1. film of LaNb on a-ZrO2: r2SCAN (remark: a learned potential made the glass; this method failed a lab check: effective work function on HfO₂) effective work function 3.564 eV
2. film of crystalline Ru3Nb on a-ZrO2, with 4.5 O/nm² at the interface: r2SCAN (remark: a learned potential made the glass; this method failed its lab check) effective work function 4.471 eV
3. film of Mo3Al on a-Al2O3: r2SCAN (remark: a learned potential made the glass; this method failed a lab check: effective work function on HfO₂) effective work function 3.854 eV
4. Ni3W on amorphous Al2O3: r2SCAN (remark: a learned potential made the glass; this method failed a lab check: effective work function on HfO₂) effective work function 4.392 eV
5. film of largely disordered Hf3Pt on a-ZrO2, with 2 O/nm² at the interface: r2SCAN (remark: a learned potential made the glass; this method failed its lab check) effective work function 3.734 eV
6. film of Mo3Al on a-SiO2: r2SCAN (remark: a learned potential made the glass) effective work function 3.981 eV, work function of the parted electrode 4.129 eV, unrelaxed work of separation 1.067 J/m²
7. largely disordered PtTl on amorphous HfO2 with 2 O/nm² between them: r2SCAN (remark: a learned potential made the glass; this method failed its lab check) effective work function 5.230 eV
8. film of crystalline TaTi on a-Al2O3: r2SCAN (remark: a learned potential made the glass; this method failed its lab check) effective work function 3.862 eV
9. film of Ca on a-HfSiO4: r2SCAN (remark: a learned potential made the glass; this method failed a lab check: effective work function on HfO₂) effective work function 3.633 eV
10. film of crystalline ScZrC2 on a-HfO2, with 2 O/nm² at the interface: r2SCAN (remark: a learned potential made the glass; this method failed its lab check) effective work function 3.412 eV
11. film of Rh on a-HfSiO4: r2SCAN (remark: a learned potential made the glass; this method failed a lab check: effective work function on HfO₂) effective work function 5.091 eV
12. Mo3Pd on amorphous HfO2: r2SCAN (remark: a learned potential made the glass; this method failed a lab check: effective work function on HfO₂) effective work function 4.093 eV
13. crystalline W3MoC4 on amorphous Al2O3 with 4.5 O/nm² between them: r2SCAN (remark: a learned potential made the glass; this method failed its lab check) effective work function 5.790 eV
14. film of Hf3Pd on a-ZrO2: r2SCAN (remark: a learned potential made the glass; this method failed a lab check: effective work function on HfO₂) effective work function 3.721 eV
15. film of Mn3Al on a-Al2O3: r2SCAN (remark: a learned potential made the glass; this method failed a lab check: effective work function on HfO₂) effective work function 3.901 eV
16. film of crystalline PtRu on a-HfO2: r2SCAN (remark: a learned potential made the glass; this method failed its lab check) effective work function 5.001 eV
17. film of AlZr on a-Al2O3: r2SCAN (remark: a learned potential made the glass; this method failed a lab check: effective work function on HfO₂) effective work function 3.731 eV
18. film of crystalline Hf3TiN4 on a-Al2O3, with 7 O/nm² at the interface: r2SCAN (remark: a learned potential made the glass; this method failed its lab check) effective work function 4.628 eV
19. film of largely disordered Hf3Ba on a-Al2O3: r2SCAN (remark: a learned potential made the glass; this method failed its lab check) effective work function 2.913 eV
20. film of crystalline Mo3AlN4 on a-Al2O3, with 2 O/nm² at the interface: r2SCAN (remark: a learned potential made the glass; this method failed its lab check) effective work function 4.285 eV
21. film of Al3Mn on a-SiO2: r2SCAN (remark: a learned potential made the glass) effective work function 3.876 eV, work function of the parted electrode 4.215 eV, unrelaxed work of separation 0.594 J/m²
22. film of Hf3Pb on a-HfO2: r2SCAN (remark: a learned potential made the glass; this method failed a lab check: effective work function on HfO₂) effective work function 3.501 eV
23. film of crystalline Mo3Ti on a-HfO2: r2SCAN (remark: a learned potential made the glass; this method failed its lab check) effective work function 3.878 eV
24. MnTa on amorphous SiO2: r2SCAN (remark: a learned potential made the glass) effective work function 4.117 eV, work function of the parted electrode 3.992 eV
25. film of largely disordered Pt3Zr on a-HfSiO4, with 7 O/nm² at the interface: r2SCAN (remark: a learned potential made the glass; this method failed its lab check) effective work function 5.352 eV
26. film of crystalline Ta3AlN4 on a-HfO2, with 4.5 O/nm² at the interface: r2SCAN (remark: a learned potential made the glass; this method failed its lab check) effective work function 4.566 eV
27. film of crystalline TaC on a-ZrO2, with 2 O/nm² at the interface: r2SCAN (remark: a learned potential made the glass; this method failed its lab check) effective work function 4.488 eV
28. film of crystalline Ti3Mo on a-HfO2, with 7 O/nm² at the interface: r2SCAN (remark: a learned potential made the glass; this method failed its lab check) effective work function 3.603 eV
29. film of Ba3Pb on a-SiO2: r2SCAN (remark: a learned potential made the glass) effective work function 2.707 eV, work function of the parted electrode 2.277 eV
30. film of crystalline HfZrC2 on a-Al2O3, with 2 O/nm² at the interface: r2SCAN (remark: a learned potential made the glass; this method failed its lab check) effective work function 3.807 eV
31. film of Ta3Ni on a-HfSiO4: r2SCAN (remark: a learned potential made the glass; this method failed a lab check: effective work function on HfO₂) effective work function 4.271 eV
32. crystalline PtRh on amorphous Al2O3 with 7 O/nm² between them: r2SCAN (remark: a learned potential made the glass; this method failed its lab check) effective work function 6.756 eV